Computed values

compound, space group, case, functional, remark, defect formation energy [eV]
La2PAs, P4/mmm, "neutral P interstitial, 32-atom cell, from the pure elements", vdW-DF2, doubtful: it includes the strain energy of another functional's geometry, 2.74
Ni6AuAg3In2, P3m1, "neutral Au interstitial, 36-atom cell, from the pure elements", HSE06, doubtful: it includes the strain energy of another functional's geometry, -0.62
Al₂PtSr, R3̄m, "neutral Pt-on-Al antisite, 32-atom cell, from the pure elements", r²SCAN+rVV10, doubtful, -0.31
BiPtBa, P6̄m2, "neutral Pt-on-Bi antisite, 24-atom cell, from the pure elements", PBEsol, -, 1.15